Calculated properties

## Al1 B2 In1 O6 in #148
the RPA on formation and cohesion (on r2SCAN's orbitals) results
remark: from fcc In
formation energy by the RPA: -2.68 eV per atom